Calculated properties

We ran TPSSh on CsRbGeCl4 (I4mm) (-1% uniaxial strain along [110]) and found that its energy difference ΔE with respect to the unstrained lattice is 0.527 meV atom⁻¹ and its σ_uniaxial (tensile > 0) is -0.220 GPa.
We ran DFT (PBEsol) on monoclinic Zn₄Au₄Y₂CaSr (C2/m, no. 12) (under biaxial strain of -1.2% in the (001) plane) and found that its average volume per atom is 21.3 Å³/atom.
We ran HSE06 hybrid DFT on HfAuCuIn (F-43m) (on the lattice of HfPdCuIn) and found that its calculated band gap E_g is 0.00 eV.
We ran DFT (PBEsol) on tetragonal Ga₂AgZr (P4/mmm, no. 123) (under biaxial strain of +1.5% in the (001) plane) (remark: without LO-TO splitting) and found that its highest phonon wavenumber at q = 0 (without LO–TO splitting) is 219 cm⁻¹.